{"formula": "orthorhombic TaVNbCN₂", "sg": "Amm2", "case": "(010)-plane biaxial strain: +3%, cell clamped out of plane", "xc": "r²SCAN", "density of states within about 0.4 eV of the Fermi level [states/eV per atom]": 0.294, "energy relative to the unstrained cell [meV/atom]": 38.65, "mean in-plane stress, positive in tension [GPa]": 17.97}
{"formula": "GeTiO4", "sg": "P21", "xc": "HSEsol", "calculated band gap [eV]": 5.87}
{"formula": "monoclinic Ge₃Si₅", "sg": "Cm", "case": "+2% [100] uniaxial strain", "xc": "GGA-PBE", "mean electron mass [electron masses]": 0.28}
{"formula": "tetragonal HgBr₂", "sg": "P4₂/nmc", "case": "-2% biaxial strain parallel to (001)", "xc": "LDA", "calculated band gap [eV]": 1.11, "lab value": "unstrained HgBr2 (Cmc21): band gap = 3.5 eV (end member of Hg(Br,I)2 series)"}
{"formula": "orthorhombic MgCdGa₂Al₂O₈", "sg": "Imm2", "case": "uniaxial ε_[100] = +2%, ε_⊥ = 0", "xc": "CHGNet 0.3.0 (machine-learned potential)", "energy relative to the unstrained cell [meV/atom]": 3.236, "uniaxial stress, positive in tension [GPa]": 4.638}
{"formula": "HfNbN2", "sg": "P-6m2", "case": "+2% uniaxial strain along [11-20], other dimensions held", "xc": "GGA-PBEsol", "calculated band gap [eV]": 0.00}
{"formula": "orthorhombic W₂MoSi₆", "sg": "C222", "case": "at 5 GPa", "xc": "GGA-PBEsol", "lattice constant a [Å]": 4.543, "lattice constant b [Å]": 7.877, "lattice constant c [Å]": 6.551, "density [g/cm³]": 8.956, "mean distance to the nearest neighbour [Å]": 2.539, "shortest distance from W to its first shell of neighbours [Å]": 2.555}
{"formula": "rhombohedral Zn₂InSc₃O₈", "sg": "R-3m", "xc": "MACE-MPA-0 (machine-learned potential)", "energy of formation [eV per atom]": -2.70}
{"formula": "monoclinic CoNi₃Si₈", "sg": "C2/m", "case": "+1.5% biaxial strain parallel to (010)", "xc": "GGA-PBE", "volume [Å³ per atom]": 13.4}
{"formula": "trigonal In₂Ga₂Se₃Te", "sg": "P3m1", "xc": "PET-OMat-S+D3(BJ) (machine-learned potential)", "elastic constant C44 [GPa]": 7.94, "Poisson's ratio (Hill average)": 0.288}
{"formula": "rhombohedral TiYAl₂O₆", "sg": "R32", "xc": "GGA-PBE", "remark": "doubtful: it includes the strain energy of another functional's geometry", "energy of formation [eV per atom]": -2.91}
{"formula": "ScInN2", "sg": "C2/m", "xc": "LDA", "remark": "doubtful: it includes the strain energy of another functional's geometry", "energy of formation [eV per atom]": -1.14}
{"formula": "orthorhombic MgCdSSe", "sg": "Pmm2", "case": "+1% [010] uniaxial strain", "xc": "GGA-PBEsol", "volume [Å³ per atom]": 25.4}
{"formula": "Hf3CN2", "sg": "P-3m1", "xc": "MS2", "volume [Å³ per atom]": 11.8}
{"formula": "orthorhombic AgCo₂Ni", "sg": "Pmm2", "xc": "r²SCAN", "density of states within about 0.2 eV of the Fermi level [states/eV per atom]": 0.900, "mean Fermi velocity [10⁵ m/s]": 2.956, "spin polarisation near the Fermi level [%]": -68.70, "largest spin moment on one atom [μB]": 2.024}
{"formula": "trigonal Sn₃ZrSe₈", "sg": "P-3m1", "case": "at the lattice parameters of Sn₃GeSe₈", "xc": "PBE+D3(BJ)", "mean distance to the nearest neighbour [Å]": 2.709, "mean distance from the Zr site to its 6 nearest neighbours [Å]": 2.695}